Within HSE06 on r2SCAN geometries, an O atom (bonded to 2 Ga and 2 Zn; 3.80 Å from the defect) at an O vacancy (charge 0; the missing O was bonded to 2 In and 2 Zn; nearest metals In at 1.7 Å, Zn at 1.9 Å, In at 2.1 Å, Zn at 2.1 Å and Ga at 3.4 Å) in low-density a-InGaZnO4 (ρ = 5.24 g/cm³) (remark: such values missed their lab check; a learned potential made the glass) is found to have a ¹⁷O quadrupolar coupling constant C_Q of -3.04 MHz.